gas-phase reaction Sn(OEt)2 → Sn(OEt) + OEt by a collision-limit estimate on r2SCAN-D4//PBE0-D3(BJ) (remark: not checked against measurements) => log10 k_∞ (s⁻¹), upper bound, 200 °C -16.2, log10 k_∞ (s⁻¹), upper bound, 300 °C -9.9, log10 k_∞ (s⁻¹), upper bound, 400 °C -5.4
gas-phase reaction SiF2 → SiF + F by a collision-limit estimate on CCSD(T)//PBE0-D3(BJ) (remark: not checked against measurements) => log10 k_∞ (s⁻¹), upper bound, 200 °C -54.0, log10 k_∞ (s⁻¹), upper bound, 300 °C -41.7, log10 k_∞ (s⁻¹), upper bound, 400 °C -33.0
gas-phase reaction Sr(OEt)2 → Sr(OEt) + OEt by a collision-limit estimate on r2SCAN-D4//PBE0-D3(BJ) (remark: not checked against measurements) => log10 k_∞ (s⁻¹), upper bound, 200 °C -21.5, log10 k_∞ (s⁻¹), upper bound, 300 °C -14.5, log10 k_∞ (s⁻¹), upper bound, 400 °C -9.6
gas-phase reaction PH2(iBu) → PH2 + iBu by a collision-limit estimate on PBE0-D3(BJ) (remark: not checked against measurements) => log10 k_∞ (s⁻¹), upper bound, 200 °C -12.4, log10 k_∞ (s⁻¹), upper bound, 300 °C -6.9, log10 k_∞ (s⁻¹), upper bound, 400 °C -3.0
gas-phase reaction SiF4(py) → SiF4 + pyridine, py: pyridine by a collision-limit estimate on ωB97M-V//PBE0-D3(BJ) (remark: not checked against measurements; at the collision or kT/h limit) => log10 k_∞ (s⁻¹), upper bound, 200 °C 13.0
gas-phase reaction ZnCl(NH2) → ZnCl + NH2 by a collision-limit estimate on r2SCAN-D4//PBE0-D3(BJ) (remark: not checked against measurements) => log10 k_∞ (s⁻¹), upper bound, 200 °C -18.6, log10 k_∞ (s⁻¹), upper bound, 300 °C -12.3, log10 k_∞ (s⁻¹), upper bound, 400 °C -7.9
gas-phase reaction BiH2Ph → BiH2 + Ph by a collision-limit estimate on ωB97M(2)//PBE0-D3(BJ) (remark: not checked against measurements) => log10 k_∞ (s⁻¹), upper bound, 200 °C -9.7, log10 k_∞ (s⁻¹), upper bound, 300 °C -4.9, log10 k_∞ (s⁻¹), upper bound, 400 °C -1.6
the gas-phase reaction In(NMe2)2(OH) → In(NMe2)(OH) + NMe2 by a collision-limit estimate on ωB97M-V//PBE0-D3(BJ) (remark: not checked against measurements) => log10 k_∞ (s⁻¹), upper bound, 200 °C -5.7, log10 k_∞ (s⁻¹), upper bound, 300 °C -1.3, log10 k_∞ (s⁻¹), upper bound, 400 °C 1.8